Calculated properties

When Zr4Ta5Os2Al (space group Amm2, no. 38) (substrate: GaN(0001)) is calculated with r2SCAN, the misfit strain for the best simple lattice match to GaN(0001) is 1.5 % and the smallest commensurate supercell area on GaN(0001) with strain ≤ 2% is 26 Å².